Simulation summary

Compound; System; Functional; Remark; Calculated thin-slab E_g including surface states after reaction and desorption of any gaseous byproduct [eV]; Highest occupied level of the slab relative to the vacuum level after the reaction and removal of any gaseous product [eV]; Energy of the slab's lowest unoccupied state relative to the vacuum level after reaction and removal of any gas-phase product [eV]
α-cristobalite SiO₂(101) at a hydroxyl coverage of 4.9 nm⁻² (one OH per silanol Si); "reaction O-Pd(acac)* + N2H4 → O-Pd(NHNH2)* + Hacac (co-reactant's ligand exchange; following O-H* + Pd(acac)2 → O-Pd(acac)* + Hacac; the grafted Pd is bonded to one O and one OH of the surface), 1.63 nm² supercell"; HSE06-D3(BJ)//r²SCAN+rVV10; its electronic state is in doubt; 2.48; -6.05; -3.56